First-principles data

crystal  system  method  remark  surface formation energy (mean of both faces, relative to the crystal and free H2O at 0 K) [J/m²]  E_ads per H2O on the clean slab (negative if exothermic) [eV]
unsupported (001) nanosheet comprising 6 cationic layers of m-HfO2 (P21/c)  adsorbate density 2 H2O/26 Å² on each face  HSE06 on r2SCAN+rVV10 geometries  the same calculation in r2SCAN+rVV10 missed its lab check  0.03  -1.300